First-principles data

[DFT (PBEsol)] rhombohedral La2AlInO6 (#148) (remark: without LO-TO splitting): highest Γ-point phonon frequency = 687 1/cm
[GFN1-xTB (tight binding)] orthorhombic Ti2V2CN3 (#65), under uniaxial strain of +2.4% in the [001] direction: strain-induced change in total energy = 3.690 meV/atom, uniaxial stress (tension positive) = 6.072 GPa
[PET-OMat-S (machine-learned potential)] orthorhombic Cu4CdHgCl8 (#38): G_H = 6.42 GPa, isotropic Young's modulus in the Voigt–Reuss–Hill (VRH) scheme = 16.98 GPa, ν_VRH = 0.323, longitudinal sound velocity v_l (polycrystalline) = 2.457 km/s, transverse sound velocity v_t of the polycrystalline aggregate = 1.257 km/s, elastic Debye temperature θ_D = 143.7 K
[DFT (PBEsol)] LiAg2Cl3 (Cmcm) (remark: doubtful: it relaxed to a cell whose proportions differ from the given one's by over 8%): average volume per atom = 19.3 Å3/atom
[r2SCAN meta-GGA] rhombohedral SnGe11Si2 (#160): ΔE_f = 0.04 eV/atom
[r2SCAN meta-GGA] monoclinic Al2InGa5As7Sb (#6): lattice constant a = 7.083 Å, b-axis lattice constant = 4.088 Å, unit-cell parameter c = 13.61 Å, density = 4.982 g/cm^3, average nearest-neighbor distance = 2.479 Å, lattice angle β of the conventional cell = 100.2 deg
[r2SCAN meta-GGA] tetragonal Pd4Cu3Ga (#139): average volume per atom = 13.4 Å3/atom
[DFT (PBEsol)] B2 TiRu, under uniaxial strain of -1% in the [111] direction: calculated bandgap energy = 0.00 eV; vs lab value: unstrained TiRu (B2, Pm-3m): band gap = 0 eV (a metal, no gap)
[DFT-LDA] cubic CsSrH3 (#221), under uniaxial strain of +2% in the [001] direction: average volume per atom = 21.4 Å3/atom
[optB88-vdW] orthorhombic Hf4IrZn3 (#47) (remark: doubtful: it includes the strain energy of another functional's geometry): ΔE_f = -0.43 eV/atom
[TASK] monoclinic GeFBr (#11): electron band mass = 0.35 mₑ
[DFT (PBEsol)] monoclinic Sr2Ni3O8 (#12): average volume per atom = 12.0 Å3/atom
[HSE06 hybrid DFT] Mn3Pt (Pm-3n) (remark: not the ground state): bulk modulus K = 102 GPa; vs lab value: Mn3Pt (Pm-3m): bulk modulus = 111 GPa
[DFT (PBEsol)] RbSeO2F (P21/m) (remark: doubtful): electron band mass = 1.07 mₑ
[DFT (PBEsol)] orthorhombic Ti5VSn2O2 (#38), under 9 GPa pressure: density of states within about 0.2 eV of the Fermi energy = 0.670 states/eV per atom
[DFT (PBEsol)] tetragonal Mg2SnSiN4 (#121), under 4.5 GPa pressure: average volume per atom = 11.8 Å3/atom